Simulation summary

When amorphous GeAsSbTe (atomic ratio Ge:As:Sb:Te = 22:29:10:39) is calculated with r²SCAN with HSE06's shift (remark: a learned potential made the glass; this method failed a lab check: Tauc gap, between like materials), the calculated Tauc gap is 0.551 eV.